| crystal | space group | system | theory | specific surface energy [J/m²] |
|---|---|---|---|---|
| CoCuAl3 | P3m1 | (11-20) surface, 6.1 Å film | DFT-PBEsol | 1.78 |